Calculated properties

crystal & space group & system & functional & remark & effective mode energy in charge state 0, one-dimensional 0/-1 configuration coordinate [meV] & E(q = -1, Req of q = 0) − E(q = -1, Req of q = -1) [eV] & electron–phonon coupling strength (Huang–Rhys factor) in charge state -1, from the geometry of charge state 0 & effective mode energy in charge state -1, one-dimensional 0/-1 configuration coordinate [meV] & emission bandwidth at 0 K for electron capture by a center of charge 0 [eV] \\
\hline
alpha-Al2O3 & R-3c & Be on Al's site, net spin 1 μB at charge 0 and 0 μB at charge -1 & HSE & such values missed their lab check & 58 & 1.52 & 21 & 64 & 0.80 \\